{"formula": "3C-silicon carbide", "sg": "F-43m, No. 216", "case": "vanadium substitutional on silicon, 3C polytype, charge 0, spin 1/2, about D2d symmetry, nucleus: C with 4 Si at 1.89 Å, 3.61 Å from the atom with the most spin, mean of 8 alike", "xc": "PBEsol on HSE06 geometries", "remark": "not a gapped ground state in this method", "¹³C Fermi contact term a [MHz]": 1.93, "b(¹³C) (where A∥ = a + 2b) [MHz]": 0.31, "Voronoi atomic spin population ρ [electrons]": 0.001}